r2SCAN run on AlFe₆Ge [P4/mmm], (113)-oriented surface finished: surface energy per unit area = 2.1 J/m2
r2SCAN+rVV10 run on chalcopyrite GaLiTe₂ finished: magnetization M = 0.0 μB per atom